{"formula": "Ni2Al3", "sg": "P-3m1", "case": "vacancy-assisted Sc migration, from substitutional Sc on the Ni sublattice plus an Ni vacancy, the most stable pair having Sc on an Al site", "xc": "r²SCAN", "μ(Sc) in the lowest-energy state [μ_B]": 0, "relaxation volume in the lowest-energy state [Å^3]": 11.6, "shortest Sc-Ni distance in the lowest-energy state [Å]": 2.50, "shortest Sc-Al distance in the lowest-energy state [Å]": 2.74}